[transition-state theory on ωB97M-V//r²SCAN+rVV10] amorphous SiO₂ with 4.1×10¹⁴ OH/cm², reaction O-H* + Hf(NMe2)4 → O-Hf(NMe2)3* + HNMe2 (Hf(NMe2)4 = tetrakis(dimethylamido)hafnium) at a full inhibitor layer of pivalic acid (bound by tBuCOOH + OH* → C5H9O2* + H2O; 2.8 per nm²), 10 Pa gas pressure, 1.45 nm² cell (remark: not checked against measurements; an unconfirmed saddle; one patch of a glass that a learned potential made; the slab has a lower form; with estimated vibrations): Arrhenius parameter E_a for the rate constant from the adsorbed state at 250 °C = 0.32 eV, decadic logarithm of the rate coefficient in s⁻¹ for reaction out of the adsorbed state at 250 °C = 4.7, log10 of the reverse rate constant in s⁻¹ at 250 °C = 8.2, base-10 logarithm of the reactive sticking coefficient, 250 °C = -7.4